GeLi2PbTe4 (I-42m) by r²SCAN+rVV10 (remark: with spin-orbit coupling) => signed distance to the hull of all other phases (positive above) 41 meV atom⁻¹
Au2F8Sr (P2/c) by r²SCAN+rVV10 => signed distance to the hull of all other phases (positive above) 23 meV atom⁻¹
Sc5Se4Te4 (C2/m) by r²SCAN+rVV10 => signed distance to the hull of all other phases (positive above) 90 meV atom⁻¹, DOS at EF 0.11 per eV per atom
N32Si21Sr7 (Pm) by DFT (r2SCAN) => signed distance to the hull of all other phases (positive above) 31 meV atom⁻¹
HfO8Pb3 (P-421m) by DFT (r2SCAN) => signed distance to the hull of all other phases (positive above) 28 meV atom⁻¹
Ni6PbPt24Y (P4/mmm) by DFT (r2SCAN) (remark: with spin-orbit coupling) => signed distance to the hull of all other phases (positive above) 53 meV atom⁻¹
As4Mg11Se5 (I-4m2) by DFT (r2SCAN) => signed distance to the hull of all other phases (positive above) 33 meV atom⁻¹
LiScHf4Zr15O39 (P1) by DFT (r2SCAN) => signed distance to the hull of all other phases (positive above) 38 meV atom⁻¹
YHf2Zr10C8O8 (C2/m) by DFT (r2SCAN) => signed distance to the hull of all other phases (positive above) 107 meV atom⁻¹, cohesive energy of the solid 7.53 eV/atom
N30Pd8Zr33 (I4/mmm) by DFT (r2SCAN) => signed distance to the hull of all other phases (positive above) 72 meV atom⁻¹, cohesive energy of the solid 6.84 eV/atom, DOS at EF 0.36 per eV per atom
Cs3Na2O18Ti8 (C2/m) by DFT (r2SCAN) => signed distance to the hull of all other phases (positive above) 29 meV atom⁻¹, DOS at EF 0.13 per eV per atom
Ir3Pd13Sb16 (P-3m1) by DFT (r2SCAN) => signed distance to the hull of all other phases (positive above) 42 meV atom⁻¹, DOS at EF 0.45 per eV per atom
GeSe (germanium monoselenide) (P213) by r²SCAN+rVV10 => signed distance to the hull of all other phases (positive above) 64 meV atom⁻¹
Cl3GeTl (Pc) by r²SCAN+rVV10 => signed distance to the hull of all other phases (positive above) 22 meV atom⁻¹
CLu2ScSi (Cmcm) by DFT (r2SCAN) => signed distance to the hull of all other phases (positive above) 50 meV atom⁻¹, DOS at EF 0.39 per eV per atom
Mg2N2Zn (I4/mmm) by DFT (r2SCAN) => signed distance to the hull of all other phases (positive above) -17 meV atom⁻¹
B3N3TeZn (P-3) by DFT (r2SCAN) => signed distance to the hull of all other phases (positive above) 30 meV atom⁻¹
Tl2WO6 (P321) by r²SCAN+U => signed distance to the hull of all other phases (positive above) 34 meV atom⁻¹
Ag23HgO32P7Pb (P1) by r²SCANh => signed distance to the hull of all other phases (positive above) 50 meV atom⁻¹
Ga2HfO12Sr4W (P4/m) by DFT (r2SCAN) => signed distance to the hull of all other phases (positive above) 5 meV atom⁻¹
Cs4MgO8Rb2TeV2 (P-3m1) by DFT (r2SCAN) => signed distance to the hull of all other phases (positive above) 24 meV atom⁻¹
CdO3V (P21/c) by r²SCAN+U => signed distance to the hull of all other phases (positive above) 51 meV atom⁻¹
AuCoIr4Os4 (P-3m1) by DFT (r2SCAN) => signed distance to the hull of all other phases (positive above) 57 meV atom⁻¹, DOS at EF 0.74 per eV per atom
Ac2AgLiO4 (P4/mmm) by DFT (r2SCAN) => signed distance to the hull of all other phases (positive above) 91 meV atom⁻¹